Computed values

1. a-Al2O3 surface, no adsorbates, reaction Al* + Hacnac(g) → Al(acnac)* + H* (on O) (acnac = 4-iminopent-2-en-2-olate) at a top Al atom (originally bonded to 3 O), surface area of 1.11 nm² per cell: HSE06-D3(BJ)//r²SCAN+rVV10 (remark: not checked against measurements; one patch of a glass that a learned potential made) energy of reaction for ligand uptake -2.65 eV